Calculated properties

Task: estimate the transition-state theory on r2SCAN+rVV10 result for the reaction [CHO2]* + MoCl5 → Cl* + [CHO2]MoCl4 at a full inhibitor layer of HCOOH (bound by HCOOH + OH* → CHO2* + H2O; 4.1 per nm²), less one molecule per cell, on a-SiO$_{2}$ (4.1 OH/nm²) (1.45 nm² periodic slab, gas held at 10 Pa) (remark: not checked against measurements; a higher saddle may lie on the way; an unconfirmed saddle; one patch of a glass that a learned potential made; the slab has a lower form; with estimated vibrations).
Answer: Arrhenius activation energy of the reaction from the adsorbed state at 400 °C 1.29 eV, log10 of the pre-exponential factor for the reaction from the adsorbed state in s⁻¹ at 400 °C 12.6, log10 of the forward rate constant from the adsorbed state (s⁻¹) at 400 °C 2.9, log10 of the backward rate constant (s⁻¹) at 400 °C 7.7 and log10 of the reaction probability per impingement at T = 400 °C -7.8

Task: estimate the transition-state theory on rev-vdW-DF2//r2SCAN+rVV10 result for the reaction SiMe3(NMe2) → SiMe3* + NMe2* (opening one of the surface's Si-N bonds; SiMe3(NMe2) = (dimethylamino)trimethylsilane) on amorphous Si$_{3}$N$_{4}$ functionalized with fluorine at 4.3 atoms/nm² and NH at 4.3 groups/nm² (1.16 nm² periodic slab, gas held at 10 Pa) (remark: this method missed its lab check on sticking probabilities; its edge-sharing tetrahedra may be unusually reactive; one patch of a glass that a learned potential made; the saddle covers only part of the step; the slab has a lower form; with estimated vibrations).
Answer: Arrhenius activation energy of the reaction from the adsorbed state at 250 °C 1.00 eV, log10 of the forward rate constant from the adsorbed state (s⁻¹) at 250 °C 1.0, log10 of the backward rate constant (s⁻¹) at 250 °C 3.3 and log10 of the gross forward rate per site in s⁻¹ at 250 °C, not corrected for the reverse reaction -7.1

Q: What does transition-state theory on rev-vdW-DF2//r2SCAN+rVV10 give for the reaction [C5H7O2]* + Mo(PhEt)2 → [C5H7O2]Mo(PhEt)* + PhEt (Mo(PhEt)2 = bis(ethylbenzene)molybdenum) at a full inhibitor layer of acetylacetone (enol) (bound by Hacac + OH* → C5H7O2* + H2O; 3.6 per nm²), less one molecule per cell, on a-Al$_{2}$O$_{3}$ (7.2 OH/nm²) (1.11 nm² periodic slab, gas held at 10 Pa) (remark: not checked against measurements; a lower path may exist; crowded by its periodic images; from a constrained structure, not a true saddle; one patch of a glass that a learned potential made; the slab has a lower form; with estimated vibrations)?
A: The Arrhenius activation energy of the reaction from the adsorbed state at 250 °C is 2.99 eV and the log10 of the forward rate constant from the adsorbed state (s⁻¹) at 250 °C is -16.6.

Task: estimate the transition-state theory on r2SCAN+rVV10 result for the reaction [C4H9S]* + AlMe3 → Me* + [C4H9S]AlMe2 (AlMe3 = trimethylaluminium) at a full inhibitor layer of butanethiol (bound by BuSH → C4H9S* + ½ H2; 5.7 per nm²) on bare ruthenium(0001) (1.57 nm² periodic slab, gas held at 10 Pa) (remark: not checked against measurements; from a constrained structure, not a true saddle; the top may be a constrained point on the way into the layer; with estimated vibrations).
Answer: Arrhenius activation energy of the reaction from the adsorbed state at 250 °C 1.93 eV, log10 of the pre-exponential factor for the reaction from the adsorbed state in s⁻¹ at 250 °C 12.1, log10 of the forward rate constant from the adsorbed state (s⁻¹) at 250 °C -6.5, log10 of the backward rate constant (s⁻¹) at 250 °C 8.5 and log10 of the reaction probability per impingement at T = 250 °C -19.2